* VCrAl [I4mm, No. 107]: r²SCAN shifted to the HSE06 gap RI (long-wavelength limit) 4.58, high-frequency dielectric constant 21.0, real part of the complex refractive index at 589 nm 5.12, birefringence in the long-wavelength limit 0.292, birefringence value (Δn) at λ = 589 nm 0.672, direct-transition absorption onset at α = 1 × 10⁴ cm⁻¹ 1.12 eV
* Lu2Ta2O7Cl2 [C2/m, No. 12]: r²SCAN shifted to the HSE06 gap RI (long-wavelength limit) 2.08, high-frequency dielectric constant 4.32, real part of the complex refractive index at 589 nm 2.12, birefringence in the long-wavelength limit 0.030, birefringence value (Δn) at λ = 589 nm 0.035, Vd 37
* PbZrO3 [R-3c, No. 167]: r²SCAN shifted to the HSE06 gap RI (long-wavelength limit) 2.38, high-frequency dielectric constant 5.65, real part of the complex refractive index at 589 nm 2.47, birefringence in the long-wavelength limit 0.031, birefringence value (Δn) at λ = 589 nm 0.032, Vd 20; vs measured: PbZrO3 (Pbam): refractive index = 2.18 (at 589 nm, middle principal value), electronic permittivity = 4.8
* RbDy2CuSe4 [Cmcm, No. 63]: r²SCAN+rVV10 shifted to the HSE06 gap RI (long-wavelength limit) 2.50, high-frequency dielectric constant 6.26, real part of the complex refractive index at 589 nm 2.74, birefringence in the long-wavelength limit 0.116, birefringence value (Δn) at λ = 589 nm 0.120, direct-transition absorption onset at α = 1 × 10⁴ cm⁻¹ 2.09 eV
* C20H18N4NiO6 [P-1, No. 2]: r²SCAN+rVV10 shifted to the HSE06 gap RI (long-wavelength limit) 1.80, high-frequency dielectric constant 3.25, real part of the complex refractive index at 589 nm 1.85, birefringence in the long-wavelength limit 0.390, birefringence value (Δn) at λ = 589 nm 0.433, Vd 26
* Cs4H2BrF [Imma]: r²SCAN+rVV10 shifted to the HSE06 gap RI (long-wavelength limit) 1.64, high-frequency dielectric constant 2.70, real part of the complex refractive index at 589 nm 1.68, birefringence in the long-wavelength limit 0.003, birefringence value (Δn) at λ = 589 nm 0.003, Vd 25
* Cs2LiAcCl6 [Fm-3m, No. 225]: r²SCAN+rVV10 shifted to the HSE06 gap RI (long-wavelength limit) 1.70, high-frequency dielectric constant 2.88, real part of the complex refractive index at 589 nm 1.72, Vd 45, direct-transition absorption onset at α = 1 × 10⁴ cm⁻¹ 6.86 eV, calculated absorption onset relative to the band gap 0.23 eV
* C16H2Br2F10N4 [P-1, No. 2]: r²SCAN+rVV10 shifted to the HSE06 gap RI (long-wavelength limit) 1.88, high-frequency dielectric constant 3.54, real part of the complex refractive index at 589 nm 2.02, birefringence in the long-wavelength limit 0.633, birefringence value (Δn) at λ = 589 nm 0.857, Vd 5.1
* Ba4As2S [Fd-3m, No. 227]: r²SCAN+rVV10 shifted to the HSE06 gap RI (long-wavelength limit) 2.36, high-frequency dielectric constant 5.58, real part of the complex refractive index at 589 nm 2.78, direct-transition absorption onset at α = 1 × 10⁴ cm⁻¹ 2.12 eV, calculated absorption onset relative to the band gap 0.62 eV, direct-transition absorption onset at α = 10 × 10⁴ cm⁻¹ 2.51 eV
* La5V2O12 [C2, No. 5]: r²SCAN+U shifted to the HSE06 gap RI (long-wavelength limit) 2.07, high-frequency dielectric constant 4.28, real part of the complex refractive index at 589 nm 2.13, birefringence in the long-wavelength limit 0.132, birefringence value (Δn) at λ = 589 nm 0.152, Vd 22
* LaMgAuTe3 [P21/m, No. 11]: r²SCAN+rVV10 shifted to the HSE06 gap RI (long-wavelength limit) 3.43, high-frequency dielectric constant 11.8, real part of the complex refractive index at 589 nm 3.98, birefringence in the long-wavelength limit 0.399, birefringence value (Δn) at λ = 589 nm 0.291, direct-transition absorption onset at α = 1 × 10⁴ cm⁻¹ 0.55 eV
* C8H20Cu3N2O14P4 [P-1, No. 2]: r²SCAN+rVV10 shifted to the HSE06 gap RI (long-wavelength limit) 1.64, high-frequency dielectric constant 2.69, real part of the complex refractive index at 589 nm 1.66, birefringence in the long-wavelength limit 0.067, birefringence value (Δn) at λ = 589 nm 0.079, Vd 41
* BaPb2MnCl8 [P2/m, No. 10]: r²SCAN+U+rVV10 shifted to the HSE06 gap RI (long-wavelength limit) 1.89, high-frequency dielectric constant 3.59, real part of the complex refractive index at 589 nm 1.94, birefringence in the long-wavelength limit 0.051, birefringence value (Δn) at λ = 589 nm 0.053, Vd 25
* Ca2LaMoO6 [P-1, No. 2]: r²SCAN+U shifted to the HSE06 gap RI (long-wavelength limit) 2.09, high-frequency dielectric constant 4.39, real part of the complex refractive index at 589 nm 2.13, birefringence in the long-wavelength limit 0.070, birefringence value (Δn) at λ = 589 nm 0.203, direct-transition absorption onset at α = 1 × 10⁴ cm⁻¹ 1.82 eV
* Cs2LiAmBr6 [Fm-3m]: r²SCAN+rVV10 shifted to the HSE06 gap RI (long-wavelength limit) 1.78, high-frequency dielectric constant 3.16, real part of the complex refractive index at 589 nm 1.83, direct-transition absorption onset at α = 1 × 10⁴ cm⁻¹ 2.52 eV, calculated absorption onset relative to the band gap 0.09 eV, direct-transition absorption onset at α = 10 × 10⁴ cm⁻¹ 2.69 eV
* Tl2DyHoSe4 [P2/m, No. 10]: r²SCAN+rVV10 shifted to the HSE06 gap RI (long-wavelength limit) 2.73, high-frequency dielectric constant 7.45, real part of the complex refractive index at 589 nm 2.97, birefringence in the long-wavelength limit 0.099, birefringence value (Δn) at λ = 589 nm 0.127, direct-transition absorption onset at α = 1 × 10⁴ cm⁻¹ 2.93 eV
* CdAlNpO6 [P-31c, No. 163]: r²SCAN shifted to the HSE06 gap RI (long-wavelength limit) 2.19, high-frequency dielectric constant 4.78, real part of the complex refractive index at 589 nm 2.30, birefringence in the long-wavelength limit 0.182, birefringence value (Δn) at λ = 589 nm 0.210, direct-transition absorption onset at α = 1 × 10⁴ cm⁻¹ 2.72 eV
* CaHf(AsO4)2 [C2/m, No. 12]: r²SCAN shifted to the HSE06 gap RI (long-wavelength limit) 1.75, high-frequency dielectric constant 3.06, real part of the complex refractive index at 589 nm 1.77, birefringence in the long-wavelength limit 0.044, birefringence value (Δn) at λ = 589 nm 0.045, Vd 52
* In2V3Cl8 [C2/m, No. 12]: r²SCAN+U+rVV10 shifted to the HSE06 gap RI (long-wavelength limit) 1.92, high-frequency dielectric constant 3.69, real part of the complex refractive index at 589 nm 1.98, birefringence in the long-wavelength limit 0.028, birefringence value (Δn) at λ = 589 nm 0.029, Vd 20
* Ag3At2Cl [Imm2]: r²SCAN+rVV10 shifted to the HSE06 gap RI (long-wavelength limit) 2.48, high-frequency dielectric constant 6.15, real part of the complex refractive index at 589 nm 2.76, birefringence in the long-wavelength limit 0.125, birefringence value (Δn) at λ = 589 nm 0.167, direct-transition absorption onset at α = 1 × 10⁴ cm⁻¹ 1.89 eV
* CaHg3F8 [Pm-3m, No. 221]: r²SCAN shifted to the HSE06 gap+SOC RI (long-wavelength limit) 1.69, high-frequency dielectric constant 2.87, real part of the complex refractive index at 589 nm 1.72, Vd 38, direct-transition absorption onset at α = 1 × 10⁴ cm⁻¹ 4.51 eV, calculated absorption onset relative to the band gap 1.14 eV
* K2MnCr2Se6 [C2/m, No. 12]: r²SCAN+rVV10 shifted to the HSE06 gap RI (long-wavelength limit) 3.14, high-frequency dielectric constant 9.88, real part of the complex refractive index at 589 nm 3.09, birefringence in the long-wavelength limit 0.668, birefringence value (Δn) at λ = 589 nm 0.484, direct-transition absorption onset at α = 1 × 10⁴ cm⁻¹ 0.83 eV
* TlDyS2 [R-3m]: r²SCAN+rVV10 shifted to the HSE06 gap RI (long-wavelength limit) 2.59, high-frequency dielectric constant 6.70, real part of the complex refractive index at 589 nm 2.77, birefringence in the long-wavelength limit 0.079, birefringence value (Δn) at λ = 589 nm 0.099, direct-transition absorption onset at α = 1 × 10⁴ cm⁻¹ 3.23 eV
* Bi2CmO4At [P4/mmm, No. 123]: r²SCAN shifted to the HSE06 gap RI (long-wavelength limit) 2.50, high-frequency dielectric constant 6.26, real part of the complex refractive index at 589 nm 2.71, birefringence in the long-wavelength limit 0.137, birefringence value (Δn) at λ = 589 nm 0.239, direct-transition absorption onset at α = 1 × 10⁴ cm⁻¹ 2.34 eV
* KRh(SeO4)2 [R-3, No. 148]: r²SCAN shifted to the HSE06 gap RI (long-wavelength limit) 1.87, high-frequency dielectric constant 3.51, real part of the complex refractive index at 589 nm 1.92, birefringence in the long-wavelength limit 0.027, birefringence value (Δn) at λ = 589 nm 0.035, Vd 27
* Cs3Pm2DySe6 [C2/m]: r²SCAN+rVV10 shifted to the HSE06 gap RI (long-wavelength limit) 2.29, high-frequency dielectric constant 5.23, real part of the complex refractive index at 589 nm 2.44, birefringence in the long-wavelength limit 0.084, birefringence value (Δn) at λ = 589 nm 0.119, Vd 10
* HoP3O9 [Cc]: r²SCAN shifted to the HSE06 gap RI (long-wavelength limit) 1.55, high-frequency dielectric constant 2.41, real part of the complex refractive index at 589 nm 1.56, birefringence in the long-wavelength limit 0.014, birefringence value (Δn) at λ = 589 nm 0.015, Vd 78
* Cs3GdO3 [C2/m, No. 12]: r²SCAN+rVV10 shifted to the HSE06 gap RI (long-wavelength limit) 1.82, high-frequency dielectric constant 3.32, real part of the complex refractive index at 589 nm 1.86, birefringence in the long-wavelength limit 0.065, birefringence value (Δn) at λ = 589 nm 0.071, Vd 28
* K3ScTa2O8 [P-3m1, No. 164]: r²SCAN shifted to the HSE06 gap RI (long-wavelength limit) 1.77, high-frequency dielectric constant 3.15, real part of the complex refractive index at 589 nm 1.80, birefringence in the long-wavelength limit 0.064, birefringence value (Δn) at λ = 589 nm 0.067, Vd 43
* Mg6ZrO8 [Fm-3m, No. 225]: r²SCAN shifted to the HSE06 gap RI (long-wavelength limit) 1.77, high-frequency dielectric constant 3.14, real part of the complex refractive index at 589 nm 1.79, Vd 52, direct-transition absorption onset at α = 1 × 10⁴ cm⁻¹ 6.28 eV, calculated absorption onset relative to the band gap 0.07 eV
* CrAt3 [R-3]: r²SCAN+rVV10 shifted to the HSE06 gap RI (long-wavelength limit) 2.87, high-frequency dielectric constant 8.26, real part of the complex refractive index at 589 nm 3.04, birefringence in the long-wavelength limit 0.102, birefringence value (Δn) at λ = 589 nm 0.310, direct-transition absorption onset at α = 1 × 10⁴ cm⁻¹ 1.48 eV
* C4HBr2NO2 [P21/c]: r²SCAN+rVV10 shifted to the HSE06 gap RI (long-wavelength limit) 1.88, high-frequency dielectric constant 3.53, real part of the complex refractive index at 589 nm 1.97, birefringence in the long-wavelength limit 0.484, birefringence value (Δn) at λ = 589 nm 0.582, Vd 10